DFT results

Q: What does r2SCAN meta-GGA give for SrRhAsO6 (P312)?
A: The average on-site plus induced spin moment μs per Rh is 2 Bohr magnetons.

Task: estimate the r2SCAN meta-GGA result for Ba2LaCu2NbO8 (I4/mcm).
Answer: average on-site plus induced spin moment μs per Cu 0.63 Bohr magnetons

Task: estimate the r2SCAN meta-GGA result for CaFeO2 (P-421m).
Answer: average on-site plus induced spin moment μs per Fe 3.84 Bohr magnetons

Q: What does r²SCAN+U give for Tl2NiHfO6 (R3)?
A: The average on-site plus induced spin moment μs per Ni is 2 Bohr magnetons.

Task: estimate the r2SCAN meta-GGA result for Ti6Nb2Mo (P-3m1).
Answer: average on-site plus induced spin moment μs per Mo 0.55 Bohr magnetons

Task: estimate the r²SCAN+U result for CrF3 (chromium trifluoride) (P4/mbm).
Answer: average on-site plus induced spin moment μs per Cr 3 Bohr magnetons

Q: What does r2SCAN meta-GGA give for Ba2PaOsO8 (P-1)?
A: The average on-site plus induced spin moment μs per Os is 1 Bohr magnetons.

Task: estimate the r2SCAN meta-GGA result for Li4MnFeO6 (C2).
Answer: average on-site plus induced spin moment μs per Mn 2.92 Bohr magnetons and average on-site plus induced spin moment μs per Fe 3.95 Bohr magnetons

Q: What does r2SCAN meta-GGA give for Mn3FeS4 (P-43m)?
A: The average on-site plus induced spin moment μs per Mn is 4.57 Bohr magnetons and the average on-site plus induced spin moment μs per Fe is 3.57 Bohr magnetons.

Q: What does r²SCAN+U give for NaVH3BP2O10 (C2/c)?
A: The average on-site plus induced spin moment μs per V is 2 Bohr magnetons.

Task: estimate the r2SCAN meta-GGA result for AgMoBr6 (R-3).
Answer: average on-site plus induced spin moment μs per Mo 1 Bohr magnetons

Task: estimate the r²SCAN+U result for Ba2FeWO6 (Immm).
Answer: average on-site plus induced spin moment μs per Fe 4 Bohr magnetons

Task: estimate the r2SCAN meta-GGA result for RbAg2ReCl8 (P-1).
Answer: average on-site plus induced spin moment μs per Re 1.98 Bohr magnetons

Task: estimate the r2SCAN meta-GGA result for BaPdAsO6 (P312).
Answer: average on-site plus induced spin moment μs per Pd 0.99 Bohr magnetons

Task: estimate the r²SCAN+rVV10 result for MgTcBr6 (P-31m).
Answer: average on-site plus induced spin moment μs per Tc 3 Bohr magnetons

Task: estimate the r2SCAN meta-GGA result for YCo3ZnB (P6/mmm).
Answer: average on-site plus induced spin moment μs per Co 0.73 Bohr magnetons